Simulation summary

## In (110) on a TiSi₂ (021) (Cmcm) substrate, coincidence cell 4
r2SCAN+rVV10 results
work of separation: 1.41 J/m²
shortest distance across: 2.66 Å
contact potential: -0.820 eV

## P-6m2 NbN(10-10) on R3m InGaZnO4(11-20)
r2SCAN+rVV10 results
remark: this method failed a lab check: work of separation
work of separation: 0.878 J/m²

## tetragonal ZrO₂ (001) on a PbS (100) substrate
r2SCAN+rVV10 results
work of separation: 0.664 J/m²
shortest distance across: 2.40 Å
interface dipole: 0.264 eV

## Ti₅Si₃ (101̄0) on a Nb (100) substrate
r2SCAN+rVV10 results
work of separation: 4.25 J/m²
shortest distance across: 2.47 Å
contact potential: 0.347 eV